Calculated properties

| formula | system | functional | remark | position of the maximum in the electron ionisation cross-section [eV] |
|---|---|---|---|---|
| gaseous nBuSH | name: 1-butanethiol | binary-encounter-Bethe (BEB) theory on G0W0 levels//ωB97X-D3(BJ) | not checked against measurements | 69 |
| gaseous SbCl2(NHMe) | name: dichloro(methylamido)antimony | binary-encounter-Bethe (BEB) theory on G0W0 levels//ωB97X-D3(BJ) | not checked against measurements | 67 |
| gaseous Mg(SiMe3)2 | name: bis(trimethylsilyl)magnesium | binary-encounter-Bethe (BEB) theory on G0W0 levels//ωB97X-D3(BJ) | not checked against measurements | 62 |
| gaseous SiH2F | name: fluorosilyl radical | binary-encounter-Bethe (BEB) theory on G0W0 levels//ωB97X-D3(BJ) | not checked against measurements | 78 |